| Crystal | Space group | System | Method | Remark | Result |
|---|---|---|---|---|---|
| β-Ga₂O₃ | C2/m | Li(Ga)-Al(Ga) pair, charge 0, spin 1, on the Ga site with 4 O at a mean 1.84 Å and the Ga site with 6 O at a mean 2.00 Å, about C1 symmetry, nucleus: O with 2 Ga at 1.89 to 2.01 Å and 1 Li at 1.96 Å, with the most spin | r²SCAN on HSE06 geometries | in a test radical the isotropic part was over 25% off the all-electron value | ¹⁷O isotropic hyperfine coupling constant -50.1 MHz; ¹⁷O dipolar hyperfine coupling T (A∥ = a_iso + 2T) -57.1 MHz |
| amorphous multicomponent oxide with In, Ga and Zn cations in a mole ratio of 2:3:1 | - | Ga atom (with a share of the trapped electrons; neighbours O at 1.93, 1.95 and 1.99 Å; nearest metal Zn at 2.51 Å; 1.77 Å from the defect) at an O vacancy with one H 3.9 Å away (charge -1; as H on metal; the missing O was bonded to 1 In, 2 Ga and 1 Zn; the metals nearest to the vacant site are Zn at 1.5 Å, Ga at 1.8 Å, Ga at 2.1 Å, Zn at 2.6 Å and In at 3.6 Å) | r²SCAN | not checked against measurements; a learned potential made the glass; metals trap two of the electrons, and in HSE06 such forms are almost never as stable as charge +1; without the cell's charged background, about 0.2 eV higher per unit of positive charge; with the core hole its sign may differ | ΔE_B(Ga 1s, initial state) with respect to the pristine-film Ga average -0.44 eV; Ga 1s binding energy shift in the initial-state approximation, relative to the same atom without the defect -0.55 eV |
| amorphous GaZnO_x (Ga/Zn = 1/5) | - | O atom (bonded to 4 Zn; 3.49 Å from the defect) at an O vacancy (charge +2; the missing O was bonded to 4 Zn; nearest metals Zn at 2.1 Å, Zn at 2.6 Å, Zn at 2.7 Å, Zn at 2.8 Å and Zn at 3.4 Å) | LAK on r²SCAN geometries | such values missed their lab check; a learned potential made the glass; the sign means little, as η is near 1 | C_Q (e²qQ/h) of ¹⁷O -1.25 MHz |
| 4H-SiC | - | N(C)-Cl(C) pair, minimum-energy configuration at every charge state | r²SCAN | not checked against measurements | minimum principal component of the elastic dipole tensor for q = 0 (positive = expansive) 9.3 eV; P_2 (q = 0), elastic dipole tensor eigenvalue with P_1 ≤ P_2 ≤ P_3 (positive for expansion) 15.8 eV; largest eigenvalue of the defect force-dipole tensor at charge 0 (positive when the defect expands the lattice) 32.7 eV |
| bare Al(111) surface | - | reaction TaCl5 → TaCl4* + Cl* (dissociative adsorption), 1.10 nm² supercell | transition-state theory on rev-vdW-DF2//r²SCAN+rVV10 | r2SCAN+rVV10 missed its lab check on barriers | log10 of the surface reaction rate constant in s⁻¹, starting from the adsorbed state, at 100 °C 11.2; log10 of the surface reaction rate constant in s⁻¹, starting from the adsorbed state, at 200 °C 11.6; log10 of the surface reaction rate constant in s⁻¹, starting from the adsorbed state, at 300 °C 11.8; log10 of the surface reaction rate constant in s⁻¹, starting from the adsorbed state, at 400 °C 11.9 |
| H-terminated Si(001)-(2×1) except at the reaction site | - | reaction Si2Cl6(g) → Si2Cl5* + Cl* (dissociative adsorption) at neighbouring atoms of two dimers in one row (bare Si and bare Si), 2.36 nm² supercell | transition-state theory on HSE06-D3(BJ)//r²SCAN+rVV10 | r2SCAN+rVV10 missed its lab check on barriers | log10 of the reaction rate per free site in s⁻¹ from the gas at 1 Torr and 400 °C 3.8; log10 of the reaction rate per free site in s⁻¹ from the gas at 1 Torr and 600 °C 3.0; log10 of the reaction rate per free site in s⁻¹ from the gas at 1 Torr and 800 °C 2.5; log10 of the reaction rate per free site in s⁻¹ from the gas at 1 Torr and 1000 °C 2.3; log10 of the surface reaction rate constant in s⁻¹, starting from the adsorbed state, at 400 °C 10.6; log10 of the surface reaction rate constant in s⁻¹, starting from the adsorbed state, at 600 °C 10.9 |
| bixbyite Y₂O₃ | - | Hf(Y)-Ge(Y) pair, charge 0, on the Y site with 6 O at 2.28 Å and the Y site with 6 O at 2.25 to 2.33 Å, atom: Hf with 6 O at 2.00 to 2.28 Å, part of the defect | r²SCAN | - | net Bader charge on Hf in the ground state 2.60 e |
| the reaction SiH2Br* → SiHBr* + H* on Si-terminated Mo5Si3(110) | - | - | harmonic transition-state theory on rev-vdW-DF2 | this method missed its lab check on barriers | log10 of the forward rate coefficient in s⁻¹ at 200 °C 5.6; log10 of the forward rate coefficient in s⁻¹ at 300 °C 7.0; log10 of the forward rate coefficient in s⁻¹ at 400 °C 8.0; log10 of the reverse rate coefficient in s⁻¹ per surface site at 300 °C, for unit coverages of the reacting species 5.9 |
| InP | F4̄3m | (110) cleavage with H occupying interstitial sites on the fracture plane, 1 H per 2 primitive 2D cells (2.03 nm⁻²), neutral cell, cleavage plane between layers 2.09 Å apart, both faces expose In and P | r²SCAN | - | cleavage stress σ at an opening of 2.2 Å (unrelaxed) 2.55 GPa |
| hydroxylated monoclinic ZrO2(001), with 7.5 bridging OH per nm² | - | O atom (in C5H7O2; bonded to C, and to Zr of the surface) of reacted acetylacetone (enol) (split into C5H7O2 (on Zr) and H (on O)), coverage 0.93 per nm² | r²SCAN on r²SCAN+rVV10 geometries | other products may be lower | net Bader charge of the oxygen atom in the ground state -1.26 e; atoms-in-molecules (AIM) charge on O with the core vacancy present and its charge counted -0.75 e; adsorbate's uptake of Bader electrons in response to core ionisation (overstates the charge transfer) 0.17 |
| amorphous In-Zn oxide (In:Zn = 5:1) | - | O atom (bonded to 3 In at 2.03 to 2.15 Å), defect-free, quenched sample 3 | r²SCAN | such values missed their lab check; a learned potential made the glass | C_Q (e²qQ/h) of ¹⁷O 5.23 MHz; quadrupolar asymmetry 0.26 |
| α-Ga₂O₃ (R-3c) doped with Mo on 1.56% of the Ga sites (6.5×10²⁰ cm⁻³) | - | regularly spaced neutral dopants, constrained to the pristine r2SCAN cell, no SO coupling | TASK on r²SCAN geometries | not checked against measurements | E_V(doped) − E_V(undoped) with the host cores aligned -0.015 eV; Bloch spectral weight of the VB edge 98 %; percentage contribution of molybdenum to the valence band maximum (VBM) 0.1 %; energy of the minority-spin valence band edge relative to the majority-spin edge 0.004 eV; ΔE_CBM (doped minus undoped, host cores aligned) 0.050 eV; band-unfolding weight of the CBM state 98 % |
| α-quartz SiO₂ | - | Hᵢ-P(Si) pair, total magnetic moment 0 μB for q = 0 and 1 μB for q = -1 | r²SCAN | one charge is never the lowest (negative U); from an extrapolated curve; such values missed their lab check | reorganisation energy λ for q = -1, starting at the q = 0 equilibrium geometry 3.28 eV |
| amorphous Al2O3 on monolayer WSe2 | - | Al atom (bonded to 6 O at 1.81 to 2.08 Å; 2.0 Å from the defect's centre; 3.4 Å into the amorphous Al2O3 from the interface) at an O dangling bond (backed by one Al) (charge -1; 1.7 Å into the amorphous Al2O3 from the interface) in a stack | PBEsol ΔSCF on HSE06+D3(BJ) geometries | atoms' shifts narrowly missed their lab check; one small model of the interface; includes a wider rearrangement of the stack; a bond of the stack has broken; the defect has rebonded away from its first site; the frozen core made Al's shifts 12% off in test molecules | ΔBE(Al 2p) vs. the interior mean of defect-free amorphous Al₂O₃ -0.73 eV; aluminum 2p chemical shift excluding final-state screening, referred to the average photoemission line inside the amorphous Al₂O₃ film without the defect -0.70 eV; final-state relaxation component of the aluminum 2p photoemission shift from the average line inside the amorphous Al₂O₃ before the defect is introduced -0.03 eV |
| bilayer of WSiGeN4 (N-Ge-N-W-N-Si-N from the bottom) on MoSi2N4 in AbBcBbA CaAbAaC stacking | - | atomic planes listed from the bottom, A/B/C for anions, layers strained to share one in-plane unit cell | HSE06-D3(BJ) on r²SCAN+rVV10 geometries | not checked against measurements | dipole potential step (upper vacuum relative to lower vacuum) 476.4 mV |
| unsupported (110) slab of rutile TiO₂ (space group P42/mnm) containing 6 cation layers | - | 2 × 1 lateral supercell, no passivation, Ta_Ti ×1 and N_O ×1 per 38 Å² cell, dopants in the outermost cation plane | r²SCAN+rVV10 | not checked against measurements | mean change on doping in the bond vectors of cation layer 1, counted from the face near the dopants 0.06 Å; mean change on doping in the bond vectors of cation layer 2, counted from the face near the dopants 0.08 Å; mean change on doping in the bond vectors of cation layer 3, counted from the face near the dopants 0.04 Å; mean change on doping in the bond vectors of cation layer 4, counted from the face near the dopants 0.02 Å; mean change on doping in the bond vectors of cation layer 5, counted from the face near the dopants 0.01 Å; mean change on doping in the bond vectors of cation layer 6, counted from the face near the dopants 0.00 Å |
| silicon dangling bond back-bonded to one oxygen and two germanium atoms near the interface of HfO₂/SiO₂ on Si₀.₇₅Ge₀.₂₅(001) biaxially strained to match silicon | - | 0.4 Å into the Si0.75Ge0.25 from interface 4, the lower (001) face of Si0.75Ge0.25 against SiO2, total charge 0, reaction: Si• + HF → Si-F + H | RPBE | one path at one site in one model; the released atom ends up bonded, not free; an end point may not be fully relaxed; more than one step, with one saddle converged; not checked against measurements | apparent reaction barrier measured from the isolated neutral dangling bond and gaseous HF 0.88 eV |
| GaInZnO₄ | R3m | As(O) center, ordered model, neutral defect with 1 unpaired electron, O site with 1 Ga and 3 Zn nearest neighbors, defect density 1e20 cm⁻³ | PBEsol (partly with r²SCAN force constants) + T-matrix and Boltzmann transport | the same calculation in r2SCAN missed its lab check; leaves out scattering by the defect's spin or reorientation; the real, disordered material conducts heat much less well | 300 K lattice thermal conductivity k_⊥c 14.8 W/m·K; κ_L ∥ c at 300 K 10.1 W/m·K |
| tetragonal GeO₂ | - | Cr(Ge) center, charge 0, spin 1, about D2h symmetry, nucleus: O with 2 Ge at 1.87 to 1.91 Å and 1 Cr at 1.89 Å, 1.89 Å from the atom with the most spin, mean of 4 alike | PBEsol on HSE06 geometries | - | ¹⁷O isotropic hyperfine coupling constant 2.45 MHz; ¹⁷O dipolar hyperfine coupling T (A∥ = a_iso + 2T) 1.44 MHz; ¹⁷O quadrupole coupling constant 5.85 MHz; Voronoi atomic spin population ρ 0.020 electrons |
| H at an interstitial site in amorphous In-Si oxide (In:Si = 14:1 at. ratio) | - | average of all samples | DD-PBE0 + transition-state theory with r²SCAN prefactors | a learned potential made the glass; the activation energy is too high, to judge by measurements on In-Ga-Zn oxides | log₁₀ D_q (cm² s⁻¹), q = +1, at 100 °C -17.9; log₁₀ D_q (cm² s⁻¹), q = +1, at 200 °C -14.4; log₁₀ D_q (cm² s⁻¹), q = +1, at 300 °C -12.2; log₁₀ D_q (cm² s⁻¹), q = +1, at 400 °C -10.6 |
| BAs | F-43m | Ge on As's site at the As core of the 30° Shockley partial, Burgers vector 1/6⟨112⟩, line along ⟨110⟩, glide plane (111), core structure: glide set, with its core atoms paired along the line, one defect per 13.5 Å of line | HSE06 on r²SCAN geometries | the same calculation in r2SCAN missed its lab check in Si; includes the potential of a charged line, which depends on the cell | binding energy to the dislocation (positive = attractive) at a Fermi level 0.12 eV above the VBM 0.81 eV; binding energy to the dislocation (positive = attractive) at a Fermi level 1.16 eV above the VBM 0.81 eV |
| amorphous Zn₂SiO₄ network | - | reaction Zn-O + HCl → Zn-Cl + H-O of one molecule with one Zn-O bond, for one 2 Å bond chosen as representative, with 5 O around the Zn under attack and 4 Zn around the leaving O, at 87°, 119° and 126° to the bond | rev-vdW-DF2 on r²SCAN+rVV10 geometries | the same calculation in r2SCAN+rVV10 missed its lab check on reaction energies; a learned potential made the glass; other bonds change too; the search is unsure in glasses with a metal; the molecule falls apart with no barrier; includes a lasting rearrangement of the glass | Δ_rE relative to the infinitely separated molecule and glass, negative if exoergic 0.52 eV |
| germanium dangling bond back-bonded to three germanium atoms near the interface of HfO₂ with Ge(001) | - | 0.6 Å into the Ge from interface 1, the upper (001) face of Ge against HfO2, total charge +1, reaction: Ge-H + H on an anion → bare Ge + H2 | r²SCAN | one path at one site in one model; an end point may not be fully relaxed; more than one step, with one saddle converged; the path dips below its end; only H's modes are counted; not checked against measurements | change in forward barrier height due to zero-point energy, for hydrogen -0.130 eV; zero-point energy correction to the forward activation energy, with deuterium -0.092 eV; zero-point contribution to the barrier of the back reaction with hydrogen -0.014 eV; ZPE correction to the reverse activation energy (D) -0.010 eV; ZPE correction to ΔE_rxn with ordinary hydrogen (protium) -0.116 eV; difference in zero-point energy between products and reactants, with deuterium -0.082 eV |
| Ge(100)(2×1) with two Br atoms per dimer (one on each Ge) | - | etch step (*Ge)2(*GeBr)GeBr + Br2(g) → (*Ge)(*GeBr)GeBr2 + *GeBr (Br2 breaking the Ge-Ge back bond), cell area 1.28 nm² | r²SCAN+rVV10 | - | change in supercell dipole along the outward surface normal, from the pre-reaction surface to the post-reaction surface free of gaseous products -0.01 e Å |